Computed values

rev-vdW-DF2 on r²SCAN+rVV10 geometries predicts that the reaction Si-C + CH3OH → Si-OCH3 + H-C of one molecule with one Si-C bond in OSG (SiCOH) with a Si-CH2-Si to Si-O-Si ratio of 1:3 (Si32C16O48H32 cell) (search over bonds of this kind, lowest result) (remark: barely checked against measurements; the glass is a bond-switching model; probably about 0.2 eV too low, to judge by coupled cluster on molecules) has a ΔE‡ (relative to the separated gas molecule and glass) of 1.28 eV.

PBE0-D3(BJ) on r²SCAN+rVV10 geometries gives the reaction Si-O + HBr → Si-Br + H-O of one molecule with one Si-O bond in amorphous Si40O70 (SiOₓ, x = 1.75) (for one 1.63 Å bond between the attacked Si (bound to 3 O, 1 Si) and the leaving O (bound to 2 Si, bond angle 129°), selected for a low-energy transition state) (remark: barely checked against measurements; the glass is a bond-switching model; probably about 0.2 eV too low, to judge by coupled cluster on molecules; the highest of 2 saddles) a ΔE‡ (relative to the separated gas molecule and glass) of 0.49 eV and an activation energy relative to the molecule's lowest-energy state next to the bond of 0.93 eV.

r²SCAN+rVV10 gives the reaction Si-O + CH3OH → Si-OCH3 + H-O of one molecule with one Si-O bond in a-SiO2 with OH:Si = 1:6 (Si36O75H6 cell) (typical-bond average, N = 3) (remark: barely checked against measurements; the glass is a bond-switching model; probably about 0.2 eV too low, to judge by coupled cluster on molecules; at some sites it includes a lasting rearrangement of the glass; at some sites a higher saddle may lie on the way) a ΔE‡ (relative to the separated gas molecule and glass) of 1.51 eV.

rev-vdW-DF2 on r²SCAN+rVV10 geometries gives the reaction Nb-O + NH3 → Nb-NH2 + H-O of one molecule with one Nb-O bond in non-crystalline Nb2O5 (one typical bond, r = 2.01 Å, θ(Nb–O–Nb) = 105°/124° to it, nearest neighbors of attacked Nb: 5 O, of leaving O: 3 Nb) (remark: barely checked against measurements; a learned potential made the glass; other bonds change too; probably about 0.2 eV too low, to judge by coupled cluster on molecules; the search is unsure in glasses with a metal) a ΔE‡ (relative to the separated gas molecule and glass) of 1.83 eV.

r²SCAN on r²SCAN+rVV10 geometries predicts that the reaction Al-O + CH3OH → Al-OCH3 + H-O of one molecule with one Al-O bond in amorphous LaAlO3 (at one 1.78 Å bond picked for a low transition state and for a low product, with the attacked Al bonded to 4 O, and the leaving O to 3 Al and 1 La at angles of 91°, 92° and 175° to the bond) (remark: barely checked against measurements; a learned potential made the glass; other bonds change too; probably about 0.2 eV too low, to judge by coupled cluster on molecules; the search is unsure in glasses with a metal; the attacked bond doesn't fully break) has a ΔE‡ (relative to the separated gas molecule and glass) of 0.96 eV and an activation energy relative to the molecule's lowest-energy state next to the bond of 0.40 eV.

r²SCAN on r²SCAN+rVV10 geometries predicts that the reaction Si-O + H2 → Si-H + H-O of one molecule with one Si-O bond in standard-density a-SiO2 network prepared by the bond-switch technique (for one 1.64 Å Si–O bond selected for low product energy, attacked Si coordinated by 4 O, leaving O by 2 Si, Si–O–Si angle 143°) (remark: barely checked against measurements; the glass is a bond-switching model; probably about 0.2 eV too low, to judge by coupled cluster on molecules) has a ΔE‡ (relative to the separated gas molecule and glass) of 2.17 eV and an activation energy relative to the molecule's lowest-energy state next to the bond of 2.21 eV.

PBE0-D3(BJ) on r²SCAN+rVV10 geometries predicts that the reaction Ti-O + NH3 → Ti-NH2 + H-O of one molecule with one Ti-O bond in amorphous TiSi2O6 (at one 1.82 Å bond picked for a low transition state, with the attacked Ti bonded to 6 O, and the leaving O to 1 Si and 1 Ti at an angle of 140° to the bond) (remark: barely checked against measurements; a learned potential made the glass; other bonds change too; probably about 0.2 eV too low, to judge by coupled cluster on molecules; the search is unsure in glasses with a metal; the attacked bond doesn't fully break) has a ΔE‡ (relative to the separated gas molecule and glass) of 0.12 eV.

r²SCAN on r²SCAN+rVV10 geometries gives the reaction Si-N + CH3OH → Si-OCH3 + H-N of one molecule with one Si-N bond in non-crystalline Si2N2O (typical-bond average, N = 3) (remark: barely checked against measurements; a learned potential made the glass; probably about 0.2 eV too low, to judge by coupled cluster on molecules; at some sites the attacked bond doesn't fully break) a ΔE‡ (relative to the separated gas molecule and glass) of 3.63 eV.